DFT results

crystal  symmetry  system  theory  surface formation energy [J/m^2]
CoPdSb₂  P3̄m1, No. 164  (101̄0) surface plane, 17.1 Å thick film  DFT-r2SCAN  0.9